r2SCAN+rVV10 run on EtSH adsorbed on amorphous SiO2 with 2.1 OSiMe3 and 2.1 OH per nm², coverage 0.69 per nm², intact (remark: not checked against measurements; distant slab atoms move, so it may depend on the cell's size; one small patch, and a learned potential made the glass; the surface is metastable, as it has a lower form) finished: adsorption energy (negative if bound) = -0.50 eV
RPBE-D3//r2SCAN+rVV10 run on HCHO adsorbed on H-terminated Si(100)-(2×1) with one H per dimer atom, associative (non-dissociative) adsorption at 0.85 nm⁻² (remark: not checked against measurements; at best metastable, as a reacted form is lower in r2SCAN+rVV10) finished: adsorption energy (negative if bound) = -0.18 eV
r2SCAN+rVV10 run on SiH4 adsorbed on bare Ge(111), with adatoms and rest atoms (2×2), associative (non-dissociative) adsorption at 0.60 nm⁻² (remark: this method missed its lab check) finished: adsorption energy (negative if bound) = -0.26 eV
optB88-vdW//rev-vdW-DF2 run on TiCl3 on Si-terminated TiSi(210) (b < c < a setting) (remark: the same calculation in rev-vdW-DF2 missed its lab check) finished: adsorption energy (negative if bound) = -3.17 eV, formation energy (against Ti(s), HCl(g) and H2(g)) = -6.09 eV
HSE06-D3//r2SCAN+rVV10 run on acetylacetone (enol) adsorbed on hydroxylated wurtzite ZnO(0001), with 5.6 bridging OH per nm², associative (non-dissociative) adsorption at 0.92 nm⁻² (remark: not checked against measurements; the slab has an unscreened polarization field; at best metastable, as a reacted form is lower in r2SCAN+rVV10; a bond of the surface opens) finished: adsorption energy (negative if bound) = -1.55 eV
RPBE-D3//r2SCAN+rVV10 run on SF4 on hydroxylated monoclinic HfO2(-111) with 2.3 terminal and 2.3 bridging OH per nm², associative (non-dissociative) adsorption at 0.76 nm⁻² (remark: not checked against measurements; partly dissociated, with a bond stretched by over 18%; at best metastable, as a reacted form is lower in r2SCAN+rVV10) finished: adsorption energy (negative if bound) = -0.88 eV
HSE06-D3//r2SCAN+rVV10 run on atomic O on the bare (001) surface of monoclinic WO3, θ = 0.92 nm⁻² (remark: not checked against measurements) finished: adsorption energy (negative if bound) = -1.49 eV, adsorption energy (against half a free O2 molecule) = 1.22 eV
RPBE-D3//r2SCAN+rVV10 run on TiCl4 on bare h-La2O3(0001), associative (non-dissociative) adsorption at 0.83 nm⁻² (remark: not checked against measurements) finished: adsorption energy (negative if bound) = -2.09 eV
RPA+rSE@PBEsol//r2SCAN+rVV10 run on EtOH adsorbed on hydroxylated α-Al2O3(0001), with 15.3 bridging OH per nm², associative (non-dissociative) adsorption at 0.73 nm⁻² (remark: not checked against measurements) finished: adsorption energy (negative if bound) = -0.72 eV
RPBE//rev-vdW-DF2 run on CH3CCH* on the Si-terminated hexagonal MoSi2(10-11) surface (remark: the same calculation in rev-vdW-DF2 missed its lab check) finished: adsorption energy (negative if bound) = -1.71 eV, formation energy (against CH4(g) and H2(g)) = 3.26 eV
optB88-vdW//rev-vdW-DF2 run on HN(CH3)2 adsorbed on Si-terminated C54-TiSi2(111) (remark: the same calculation in rev-vdW-DF2 missed its lab check) finished: adsorption energy (negative if bound) = -1.00 eV, formation energy (against CH4(g), NH3(g) and H2(g)) = 0.88 eV
r2SCAN+rVV10//rev-vdW-DF2 run on AlH3(N(CH3)3) adsorbed on Al/Ni-terminated NiAl(110) precovered with 8.5 CO per nm², surface cell area 0.94 nm² (remark: the same calculation in rev-vdW-DF2 missed its lab check on clean surfaces) finished: adsorption energy (negative if bound) = -1.06 eV, change in adsorption energy from the clean surface (positive if weaker) = 1.28 eV